DFT results

formula	symmetry	system	theory	remark	result
wurtzite ZnO	P63mc	Li on Zn's site next to a vacancy of Zn, charge -2, spin 1/2, about C1 symmetry, nucleus: Li with 4 O at 1.92 to 1.98 Å, part of the defect, 1.98 Å from the atom with the most spin	DD-PBE0 on HSE06 geometries	-	isotropic ⁷Li hyperfine coupling a -3.15 MHz; axial ⁷Li hyperfine coupling b (A∥ = a + 2b) 3.00 MHz; quadrupole coupling eQVzz/h of ⁷Li -0.13 MHz; net spin on the atom (in its Voronoi cell) -0.002 electrons
wurtzite GaN	P63mc	Li on Ga's site, charge 0, spin 1, about Cs symmetry, nucleus: Li with 4 N at 1.91 to 2.33 Å, part of the defect, 2.25 Å from the atom with the most spin	HSE06	-	isotropic ⁷Li hyperfine coupling a -6.61 MHz; axial ⁷Li hyperfine coupling b (A∥ = a + 2b) -1.49 MHz; quadrupole coupling eQVzz/h of ⁷Li 0.42 MHz; field-gradient asymmetry η 0.42; net spin on the atom (in its Voronoi cell) 0.058 electrons; net s spin on the atom (in its PAW sphere) -0.001 electrons
InGaZnO4	P2/m	F on O's site next to Li on Zn's site, Ga and Zn ordered in rows, charge +2, spin 1, on the O site with 3 In and 1 Zn at a mean 2.12 Å, about C1 symmetry, nucleus: Li with 4 O at 1.87 to 2.11 Å and 1 F at 2.04 Å, part of the defect, 1.96 Å from the atom with the most spin	r²SCAN on HSE06 geometries	-	isotropic ⁷Li hyperfine coupling a -2.17 MHz; axial ⁷Li hyperfine coupling b (A∥ = a + 2b) 1.27 MHz; quadrupole coupling eQVzz/h of ⁷Li 0.12 MHz; net spin on the atom (in its Voronoi cell) -0.008 electrons
α-quartz SiO2	P3221	interstitial Li, charge 0, spin 1/2, about C1 symmetry, nucleus: Li with 4 O at 1.82 to 2.03 Å and 1 Si at 2.58 Å, part of the defect, 2.68 Å from the atom with the most spin	PBEsol on HSE06 geometries	this charge is never the stable one; its structure isn't quite that of the measured centre	isotropic ⁷Li hyperfine coupling a 4.26 MHz; axial ⁷Li hyperfine coupling b (A∥ = a + 2b) 0.76 MHz; quadrupole coupling eQVzz/h of ⁷Li -0.12 MHz; net spin on the atom (in its Voronoi cell) 0.008 electrons